DFT results

r2SCAN meta-GGA gives the hydrogen-strontium pair (H_i–Sr_Hf) in monoclinic hafnium dioxide in No. 14 (μ_tot(q = +1) = 0 μB, μ_tot(q = 0) = 1 μB) (remark: one charge is never the lowest (negative U); the carrier changes its orbital on the way; from an extrapolated curve; such barriers missed their lab check, and real ones can be far lower) an Eb,n (classical, CC diagram, q = +1 before capture) of 0.03 eV and a Marcus activation energy for electron capture by the defect in charge state +1 of 0.01 eV.
HISS gives a germanium-on-nitrogen substitution (Ge_N) in beta-trisilicon tetranitride (N site in a shell of 3 Si, mean radius 1.74 Å, charge states -2 and -3 with net moments of 1 μB and 0 μB respectively) (remark: it has rearranged away from the named sites; one charge is never the lowest (negative U); such barriers missed their lab check, and real ones can be far lower) an Eb,n (classical, CC diagram, q = -2 before capture) of 0.12 eV, a Marcus activation energy for electron capture by the defect in charge state -2 of 0.12 eV and a Marcus activation energy for hole capture by the defect in charge state -3 of 2.41 eV.
HISS predicts that S on C's site in 4H-SiC in P63mc (on the hexagonal site of C, net spin 0 μB at charge +2 and 1 μB at charge +1) (remark: from an extrapolated curve; such barriers missed their lab check, and real ones can be far lower) has an Eb,n (classical, CC diagram, q = +2 before capture) of 0.01 eV, a Marcus activation energy for electron capture by the defect in charge state +2 of 0.00 eV and a Marcus activation energy for hole capture by the defect in charge state +1 of 2.04 eV.
HSE06 hybrid DFT predicts that a silver-on-gallium substitution (Ag_Ga) in gallium(III) nitride (net magnetization 1 μB (q = -1), 0 μB (q = -2), metastable geometry for q = -1) (remark: the carrier changes its orbital on the way; such barriers missed their lab check, and real ones can be far lower) has an Eb,n (classical, CC diagram, q = -1 before capture) of 0.39 eV, a Marcus activation energy for electron capture by the defect in charge state -1 of 0.45 eV and a Marcus activation energy for hole capture by the defect in charge state -2 of 1.08 eV.
HSE06 hybrid DFT predicts that As on Si's site next to C on Si's site in diamond cubic Si in Fd-3m (net spin 1 μB at charge 0 and 0 μB at charge -1) (remark: the pair isn't bound at some charges; from an extrapolated curve; such barriers missed their lab check, and real ones can be far lower) has a classical barrier to hole trapping by the defect in charge state -1, from configuration-coordinate curves of 1.68 eV.
HSE06 hybrid DFT gives a tellurium-on-oxygen substitution (Te_O) in quartz (silicon dioxide) in No. 154 (μ_tot(q = +1) = 1 μB, μ_tot(q = 0) = 0 μB) (remark: such barriers missed their lab check, and real ones can be far lower) a classical barrier to hole trapping by the defect in charge state 0, from configuration-coordinate curves of 1.11 eV and a Marcus activation energy for hole capture by the defect in charge state 0 of 0.99 eV.